{"compound": "Cu4PtTa", "space_group": "#216", "method": "HSE06", "density of states within about 0.2 eV of the Fermi level [states/eV per atom]": 0.382, "shear modulus (Hill average) [GPa]": 92.31, "Young's modulus (Hill average) [GPa]": 240.3, "elastic constant C11 [GPa]": 328.8, "elastic constant C12 [GPa]": 138.9, "elastic constant C44 [GPa]": 90.60}